When K₂SnSe₃ (P1̄) (-1.5% biaxial strain in the (001) plane) is calculated with DFT-r2SCAN, the longest Se–neighbour distance in the first coordination sphere is 2.622 Å and the out-of-plane strain normal to (001) is 1.355 %.
We ran DFT-r2SCAN on Cu2CdGeSe3Te (Cm) (-1% uniaxial strain along [010]) and found that its longest Se–neighbour distance in the first coordination sphere is 2.673 Å and its mean ε_trans is 0.330 %.